formula  space group  functional  static relative permittivity
BaCa2As2  #164  r2SCAN and r2SCAN+rVV10  14
Ag5VO4F2  Amm2  DFT (r2SCAN)  12
VO(PO4)  #85  r2SCAN and r2SCAN+rVV10  12
Ca2CrRuO6  #12  r2SCAN+U and HSE06  25